ωB97M-V/C-PCM//B3LYP-D4 gives H3O⁺-assisted cleavage of the Si–N bond by HF in water for the Si(NH2)3-N(CH3)SiH3 cluster model of SiCN (with 3 extra water molecules treated explicitly, 1 mol L⁻¹ preassembled etchant, via an associative pathway) (remark: this method missed its lab check; in ωB97M-V/SMD it lies below a neighboring minimum, so is no barrier from that side) a Gibbs energy of the hydrogen-transfer transition state TS5 referenced to infinitely separated reactants at 25 °C of -122.2 kJ mol⁻¹.